According to HSE12s, monoclinic IrRh8RuV2 in C2/m ([100], [010] shear strain component = +3.6%) has a theoretical band gap of 0.00 eV.
At the M06-SX level, monoclinic Cd2Cs2Cu2SSe3 in Cm (uniaxial strain ε = +0.75% along [100]) shows a theoretical band gap of 3.05 eV.
At the DFT-LDA level, trigonal C6FeP6Pb2 in P-3 shows a theoretical band gap of 0.64 eV.
According to evGW0@PBEsol, triclinic C5H4P2O3Se2 in P-1 (P = 2 GPa) has a theoretical band gap of 3.17 eV.
According to PBEsol+DMFT, cubic titanium monosilicide in P213 has a theoretical band gap of 0.00 eV. When TiSi (Pnma) is measured, the band gap is 0 eV (metallic, no gap).
At the HSE06 hybrid DFT level, BaSrAgBi in F-43m (+2% biaxial strain in the (111) plane) shows a theoretical band gap of 0.22 eV.
At the RS-DDH level, 4H-germanium carbide in P63mc (uniaxial strain ε = -3% along [0001]) shows a theoretical band gap of 2.79 eV.
According to TM, orthorhombic Br5ClO6Os3 in Fmm2 (under uniaxial strain of +2% in the [100] direction, other dimensions fixed) has a theoretical band gap of 0.00 eV.
At the HSE06@PBE level, orthorhombic ClISn in Pnma (uniaxial strain ε = +1% along [010]) shows a theoretical band gap of 3.08 eV.
According to r2SCAN meta-GGA, tetragonal Ba2Sr2Zn in I4/mmm (under uniaxial strain of +2.25% in the [100] direction, other dimensions fixed) has a theoretical band gap of 0.00 eV.
At the HISS level, SC16 gallium arsenide (under uniaxial strain of +2% in the [110] direction, other dimensions fixed) shows a theoretical band gap of 0.24 eV. In experiments on unstrained GaAs (phase not stated), the band gap is 1.42 eV (298 K, direct, intrinsic).
At the HSE06 hybrid DFT level, PbCdTe2 in Amm2 shows a theoretical band gap of 0.00 eV.